When LaMg3Ga2 [C2/m, No. 12] is calculated with r²SCAN, the average Bader volume of La is 26.1 Å^3, the average Bader volume of Mg is 9.1 Å^3 and the average Bader volume of Ga is 42.1 Å^3.
When Cs2Sc2PaS6 [C2/m] is calculated with r2SCAN+rVV10, the Pa spin moment magnitude (with SOC) is 0.78 μ_B and the total spin magnetization with SOC is 0.93 μB per formula unit.
We ran r2SCAN+rVV10 on C12H24Cl4CuN6O8S2 [P-1, No. 2] and found that its electron density-of-states effective mass is 5.9 mₑ, its conduction-band effective DOS at 300 K is 3.6e+20 cm⁻³, its energy separation to the next conduction band of the same spin is 1.59 eV, its ΔE from CBM to opposite-spin CBM is 1.68 eV, its valence-band hole effective mass is 6.8 mₑ and its hole DOS effective mass is 9.1 mₑ.
We ran r2SCAN+U on Ba2MnIrO6 [Fm-3m] and found that its stiffness matrix element C11 is 200 GPa, its stiffness matrix element C12 is 97.5 GPa and its stiffness matrix element C44 is 78.1 GPa.
We ran r²SCAN on Mg7Pt2Au2 [Imm2] and found that its B0 is 77 GPa.
When CsBi2Br7 [P-1] is calculated with r2SCAN+rVV10, the stiffness matrix element C44 is 7.7 GPa, the stiffness matrix element C55 is 8.1 GPa, the stiffness matrix element C66 is 6.7 GPa, the stiffness matrix element C14 is 0.6 GPa, the stiffness matrix element C15 is 0.3 GPa and the stiffness matrix element C16 is 0.6 GPa.
We ran r²SCAN on TiNi6Ge [P4/mmm, No. 123] and found that its Ni–Ge nearest-neighbor distance is 2.51 Å, its Ni–Ni nearest-neighbor distance is 2.51 Å and its Ti–Ni nearest-neighbor distance is 2.51 Å.
When sodium niobate (NaNbO3) [R3c, No. 161] is calculated with r2SCAN + spin-orbit coupling, the r2SCAN band gap with spin-orbit coupling is 3.30 eV. Measurements on NaNbO3 (Pbcm) find a band gap of 3.4 eV (photoconductivity).
When arsenopyrite-type RuSbTe is calculated with r²SCAN, the Pugh ratio (K/G) is 1.46, the longitudinal acoustic velocity is 5.10 km s⁻¹, the transverse sound velocity is 3.05 km s⁻¹, the average acoustic velocity is 3.37 km s⁻¹, the θD is 357 K and the minimum lattice thermal conductivity is 0.79 W/(m K).
We ran r2SCAN+rVV10 on (C6H8N4)I2 [C2/m, No. 12] and found that its calculated min. direct gap (incl. SOC) is 2.85 eV.
When CsNp(AsO4)2 [P-3, No. 147] is calculated with r²SCAN, the enthalpy of formation is -2.0 eV atom⁻¹.
We ran r²SCAN on Na2VO2(PO4) [P2_1/c, No. 14] and found that its electron effective mass along the b axis is 19 mₑ and its effective electron mass at 6° to the c direction is 40 mₑ.
When CaNiAl [Pbcm] is calculated with r²SCAN, the interband imaginary permittivity ε″ at 3 eV is 8.6 and the interband imaginary permittivity ε″ at 5 eV is 4.8.
We ran r²SCAN on the 193Ir Mössbauer spectrum of Hf3IrPd2Al3 [P-62m] and found that its isomer shift at Ir nuclei with respect to a metallic Ir absorber is 1.61 mm/s.
When LaAu2 [P6/mmm, No. 191] is calculated with r²SCAN (remark: metallic, and in good metals electrons carry most of the heat), the electronic thermal conductivity LσT at 300 K (Wiedemann–Franz) is 23 W/(m K), the Pugh ratio (K/G) is 5.48, the longitudinal acoustic velocity is 2.93 km s⁻¹, the transverse sound velocity is 1.12 km s⁻¹, the average acoustic velocity is 1.27 km s⁻¹, the θD is 131 K and the minimum lattice thermal conductivity is 0.34 W/(m K).
When ScZrRuAl [P4mm, No. 99] is calculated with r²SCAN, the enthalpy of formation is -0.6 eV atom⁻¹.